Crystal, Case, Method, Remark, Electron-impact TICS at 10 eV [Å²], Electron-impact TICS at 12 eV [Å²], Electron-impact TICS at 15 eV [Å²], Electron-impact TICS at 20 eV [Å²], Electron-impact TICS at 30 eV [Å²], Electron-impact TICS at 50 eV [Å²]
gaseous AlHF, name: fluorohydridoaluminium, binary-encounter-Bethe (BEB) theory on Hartree-Fock orbitals with an ωB97M-V threshold, not checked against measurements, 0.263, 0.568, 1.07, 2.01, 3.32, 4.22